Calculated properties

DFT-PBEsol predicts that TiO2 (P6222) (-4.5% biaxial strain in the (11-20) plane, other dimensions held) has a mean distance to the closest neighbouring atom of 1.775 Å, a shortest O–neighbor distance in the first coordination shell of 1.773 Å and a longest O bond length in the first coordination shell of 1.780 Å. DFT-PBE gives a 2D sheet of S3Se4Sn2TeTi2 a mean distance to the closest neighbouring atom of 2.544 Å, a height difference Δz between the highest and lowest atoms of 3.432 Å, a lattice parameter a of 7.251 Å, a lattice parameter b of 13.27 Å and an average distance from the Ti site to its 6 nearest neighbors of 2.566 Å. DFT-PBE predicts that AlNbO4 (Imm2) (on the lattice of VNbO4) has a mean distance to the closest neighbouring atom of 1.865 Å and an average distance from the Al site to its 5 nearest neighbors of 1.922 Å. DFT-PBE gives TiSi3O8 (C2) (on the lattice of GeSi3O8) a mean distance to the closest neighbouring atom of 1.644 Å and an average distance from the Ti site to its 4 nearest neighbors of 1.814 Å.